Calculated properties

non-crystalline InGaZnO4 formed by cooling at 3 kelvin per picosecond, O atom (bonded to 2 Ga and 1 Zn; 3.94 Å from the defect) at an O vacancy holding two H (charge 0; as two H on metals; the missing O was bonded to 2 In and 1 Zn; nearest metals In at 2.0 Å, In at 2.1 Å, Zn at 2.2 Å, Ga at 2.9 Å and Zn at 3.3 Å) / DFT (r2SCAN) (remark: such values missed their lab check; a learned potential made the glass; the sign means little, as η is near 1) / C_Q(¹⁷O) -4.69 MHz / η (EFG) 0.94